Compound, Symmetry, Theory, Remark, Result
InGa3Al2N6, Cm, mBJ, doubtful, harmonic mean of the directional hole effective masses 0.833 mₑ
monoclinic Mo4Se7Te, Cm, LDA, doubtful: it includes the strain energy of another functional's geometry, E_f -0.61 eV atom⁻¹
orthorhombic SrPbZr2O6, Pmm2, PBEsol, -, calculated minimum vertical band gap 3.610 eV
tetragonal CdMg3S4, P4mm, rev-vdW-DF2, -, E_f -0.91 eV atom⁻¹